Computed values

Calculations on CdZnGe2O6 (Pbca) with DFT (r2SCAN) yield a volume of 12.1 A^3/atom.
Calculations on CaPrNi2O6 (R32) with DFT (r2SCAN) yield a volume of 10.6 A^3/atom.
Calculations on Mg2Au2Al (I4mm) with DFT (r2SCAN) yield a mass per unit volume of 8.94 g cm⁻³, an E_hull (compound itself excluded from the hull) of 105 meV/atom, a cohesive energy of 3.22 eV per atom and a DOS at the Fermi level of 0.23 per eV per atom.
With hybrid DFT (HSE06), we obtain for PtSiS (P213) a calculated energy gap of 1.95 eV.